Calculated properties

Ti2CrIr2NiIn2 (space group #115); BEEF-vdW; net magnetic moment μ 0.2 μ_B/atom
ordered Ta0.5Nb0.5Pd3 (space group #187), +2% biaxial strain in the (11-20) plane; HSEsol+SOC; calculated energy gap 0.0 eV
In2GaP3 (space group #115); DFT-HSE06; calculated energy gap 1.6 eV
C18H12As4 (space group #2); RS-DDH (remark: doubtful: the cells may differ in a second way, such as a distortion that only some of them made, so their differences needn't come from the stated change); calculated smallest valence-to-conduction band gap at the same k-point 2.252 eV